| formula | case | method | remark | result |
|---|---|---|---|---|
| Cu(P(CH3)3)(acac) adsorbed on Al-terminated θ-CuAl2(001) precovered with 8.2 O per nm² | 1.83 nm² cell, acac: acetylacetonate | rev-vdW-DF2 | the surface itself rearranges; the layer rearranges into a lower form than its reference; it may split as it lands; the search may have missed a lower arrangement of the layer | longest C-O bond length in the adsorbate 1.45 Å; Cu-P bond length of the adsorbed species 2.23 Å; C-P bond length of the adsorbed species 1.83 Å |
| Al(acac) adsorbed on Al/Cu-terminated η2-CuAl(001) (axes b < c < a) | acac: acetylacetonate | rev-vdW-DF2 | - | longest C-O bond length in the adsorbate 1.48 Å |
| IrCl(CO)₃ on Al/Ir-terminated IrAl(110) with 5.9 preadsorbed Cl atoms/nm² | 1.02 nm² cell | rev-vdW-DF2 | the layer rearranges into a higher form than its reference, and a lower one may exist; an adsorbed state may be short-lived | longest C-O bond length in the adsorbate 1.19 Å; Ir-Cl bond length of the adsorbed species 2.61 Å |
| Rh(CH₂CHCH₂)(CO)₂ on the (100) surface of rhodium | - | rev-vdW-DF2 | - | longest C-O bond length in the adsorbate 1.20 Å |